Simulation summary

DFT (PBEsol) run on α-silicon nitride, oxygen substitutional on nitrogen (O_N) (site 4 of 4), on 1 of 16 sublattice sites (remark: doubtful) finished: total magnetic moment per cell = 0.073 Bohr magnetons, maximum site-projected spin moment = 0.001 Bohr magnetons
DFT (PBE) run on Cs3SbAsI9 in P3m1, neutral cesium vacancy defect (v_Cs) (site 1 of 3), calculated in a cell of 28 atoms finished: total magnetic moment per cell = 0.919 Bohr magnetons, maximum site-projected spin moment = 0.076 Bohr magnetons
revPBE run on GaAlNP in P3m1, Pb substituting for Ga (next to 4 N), 25% Pb (remark: doubtful: the moment doesn't fit the electron count, so bands are partly filled on this k-mesh) finished: total magnetic moment per cell = 0.531 Bohr magnetons, maximum site-projected spin moment = 0.327 Bohr magnetons
DFT (PBEsol) run on orthorhombic lead hafnate in Pbam, indium substitutional on lead (In_Pb) (4-fold site), on 1 of 8 sublattice sites (remark: doubtful: the moment doesn't fit the electron count, so bands are partly filled on this k-mesh) finished: total magnetic moment per cell = 0.667 Bohr magnetons, maximum site-projected spin moment = 0.100 Bohr magnetons
DFT (PBEsol) run on NiSi3P4 in I-42m, neutral nickel antisite on the phosphorus site (Ni_P), calculated in a cell of 32 atoms (remark: doubtful) finished: total magnetic moment per cell = 0.324 Bohr magnetons, maximum site-projected spin moment = 0.103 Bohr magnetons
DFT (r2SCAN) run on WMoS2Se2 in P3m1, bismuth substitutional on sulfur (Bi_S) (next to 3 W), 1-in-8 doping, with +1.5% equibiaxial strain parallel to (0001) (remark: doubtful) finished: total magnetic moment per cell = 0.933 Bohr magnetons
DFT (PBE) run on NaLaO2 in I41/amd, Cd substituting for Na, 1 in 8 (remark: doubtful) finished: total magnetic moment per cell = 0.108 Bohr magnetons, maximum site-projected spin moment = 0.017 Bohr magnetons
hybrid DFT (HSE06) run on InAl2As3 in P3m1, tin substitutional on aluminum (Sn_Al) (site 1 of 2), in-plane biaxial strain of -1%, (0001) orientation (pseudocubic {111}), 1-in-8 substitution (remark: doubtful) finished: total magnetic moment per cell = 0.500 Bohr magnetons, maximum site-projected spin moment = 0.020 Bohr magnetons
BLYP run on Li2TaNbO6 in R3, zinc substitutional on lithium (Zn_Li) (site 1 of 2), on 1 of 8 sublattice sites (remark: doubtful) finished: total magnetic moment per cell = 0.090 Bohr magnetons, maximum site-projected spin moment = 0.017 Bohr magnetons
DFT (PBEsol) run on cuprite (cuprous oxide), manganese substitutional on copper (Mn_Cu), on 1 of 32 sublattice sites (remark: doubtful: the moment doesn't fit the electron count, so bands are partly filled on this k-mesh) finished: total magnetic moment per cell = 4.242 Bohr magnetons, maximum site-projected spin moment = 3.216 Bohr magnetons
DFT-LDA run on rubidium hexafluorobismuthate (RbBiF6) in R-3, neutral native fluorine interstitial (F_i), +2% biaxial strain in the (0001) plane, 24-atom supercell finished: total magnetic moment per cell = 1 Bohr magnetons, maximum site-projected spin moment = 0.494 Bohr magnetons
DFT (PBE) run on alpha-quartz beryllium fluoride in P3121, neutral fluorine vacancy defect (v_F), calculated in a cell of 27 atoms finished: total magnetic moment per cell = 1 Bohr magnetons, maximum site-projected spin moment = 0.049 Bohr magnetons
PBE+D3(BJ) run on lead iodide (PbI2) in P63mc, neutral iodine vacancy defect (v_I) (site 1 of 4), calculated in a cell of 36 atoms finished: total magnetic moment per cell = 1 Bohr magnetons, maximum site-projected spin moment = 0.103 Bohr magnetons
DFT (PBEsol) run on NiFeSb in R3m, neutral iron vacancy defect (v_Fe), calculated in a cell of 24 atoms (remark: doubtful: the moment doesn't fit the electron count, so bands are partly filled on this k-mesh) finished: total magnetic moment per cell = 3.742 Bohr magnetons, maximum site-projected spin moment = 2.949 Bohr magnetons
AM05+U run on Na14Mn2O9 in P-3, H substituting for O (site 3 of 3), 1 in 9 (remark: doubtful: the moment doesn't fit the electron count, so bands are partly filled on this k-mesh) finished: total magnetic moment per cell = 10.12 Bohr magnetons, maximum site-projected spin moment = 4.511 Bohr magnetons
mBJ run on ordered Hf0.5Zr0.5O2 in P21, nitrogen substitutional on oxygen (N_O) (site 2 of 4), 12.5% N doping finished: total magnetic moment per cell = 1 Bohr magnetons, maximum site-projected spin moment = 0.566 Bohr magnetons
revTPSS run on potassium tungstate (K2WO4) in P-1, tantalum substitutional on tungsten (Ta_W), on 1 of 4 sublattice sites finished: total magnetic moment per cell = 1 Bohr magnetons, maximum site-projected spin moment = 0.474 Bohr magnetons
DFT (PBE) run on Zr2HfSiO8 in Cmmm, vanadium substitutional on hafnium, on 1 of 4 sublattice sites finished: total magnetic moment per cell = 1 Bohr magnetons
DFT (PBEsol) run on lithium disilicate (Li2Si2O5) in Ccc2, cadmium substitutional on lithium (Cd_Li), 12.5% Cd doping finished: total magnetic moment per cell = 0.925 Bohr magnetons, maximum site-projected spin moment = 0.252 Bohr magnetons
PBE+D4 run on 6H-zinc sulfide in P63mc, neutral zinc vacancy defect (v_Zn) (site 2 of 3), calculated in a cell of 36 atoms (remark: doubtful) finished: total magnetic moment per cell = 0.126 Bohr magnetons, maximum site-projected spin moment = 0.037 Bohr magnetons
DFT (PBE) run on BiSbSe3, zinc substitutional on bismuth (Zn_Bi) in a sheet, on 1 of 7 sublattice sites (remark: doubtful) finished: total magnetic moment per cell = 0.000 Bohr magnetons, maximum site-projected spin moment = 0.000 Bohr magnetons
DFT (PBEsol) run on Na3AuS2 in R-3c, neutral hydrogen interstitial (H_i), calculated in a cell of 24 atoms finished: total magnetic moment per cell = 1 Bohr magnetons, maximum site-projected spin moment = 0.193 Bohr magnetons
DFT-LDA run on InGaAlN3 in P3m1, neutral N vacancy (next to 3 Ga and 1 In), 24-atom cell (remark: doubtful) finished: total magnetic moment per cell = 0.000 Bohr magnetons, maximum site-projected spin moment = 0.000 Bohr magnetons
r2SCAN+rVV10 run on r-boron nitride, neutral nitrogen vacancy defect (v_N), calculated in a cell of 50 atoms finished: total magnetic moment per cell = 1 Bohr magnetons, maximum site-projected spin moment = 0.047 Bohr magnetons